Computed values

| Crystal | Symmetry | Case | Functional | Remark | Electron affinity [eV] |
|---|---|---|---|---|---|
| CuSnSbSe3 (010) surface | P21/m, #11 | 10.0 Å thin film | PBEsol | - | 4.3 |
| GaAlP2 | P2/m | (001) surface, 19.4 Å film | r2SCAN+D3(BJ)-ATM | - | 4.0 |
| GaSiO3 | P-31m | (11-20) surface, 9.4 Å film | WC | - | 4.1 |
| Sn2Ge2S3Se5 | - | sheet | PBEsol+D3(BJ) | doubtful | 5.7 |
| MgBe2P2 (11-20) surface | P-3m1, #164 | 9.1 Å thin film | PBEsol | - | 4.0 |
| K3LaBr6 (11-20) surface | R-3, #148 | 8.2 Å thin film | PBEsol | - | 2.3 |
| HgGa4As4S (11-20) surface | R3m, #160 | 6.0 Å thin film | AM05 | - | 4.5 |
| Ag2AlF5 | - | (010)-oriented film, roughly 14 angstroms thick, using the ordered phase's crystallographic axes | PBEsol | - | 5.9 |
| Mn2AlO6 | - | (10-10) film, about 8 Å thick (on the ordered crystal's own axes), with Cr for the outermost Mn | HSE06 | doubtful | 6.6 |
| BeSiSb2 (110) surface | I-42d, #122 | 10.2 Å thin film | LAK | - | 4.5 |
| SrMgSi (100) surface | Pnma, #62 | 7.7 Å thin film | LDA | - | 3.5 |
| RaPo3 (100) surface | P4/mbm, #127 | 8.2 Å thin film | r2SCAN | - | 4.1 |
| MgSnAt4 | C2/m, #12 | two-dimensional structure, 1 monolayer | rVV10 | - | 3.7 |
| Na2ZrCl6 | R-3 | sheet, 4 layers | r2SCAN+D3(BJ) | - | 4.3 |
| In2Po5 | C2/m, #12 | two-dimensional structure, 1 monolayer | LDA | - | 3.9 |
| Cs2AuH5 (100) surface | I4mm, #107 | 12.4 Å thin film | PBEsol | - | 1.7 |